Computed values

Task: estimate the PET-OMAD-S (machine-learned potential) result for YRu (#166).
Answer: B_0 107 GPa

Task: estimate the r2SCAN meta-GGA result for ZrMn2 (#227).
Answer: largest single-site spin moment (m_max) 2.009 μ_B

Task: estimate the DFT (PBEsol) result for MgMn4S3Se2 (#160) (in the MgCd4S3Se2 lattice).
Answer: net spin moment 2.00 μB/atom

Q: What does HSE06 hybrid DFT give for Sc2AuTl (#123)?
A: The density of electronic states g(E) within roughly 0.2 eV on either side of the Fermi level is 0.485 states/eV per atom and the mean magnitude of the group velocity on the Fermi surface is 4.854 10⁵ m/s.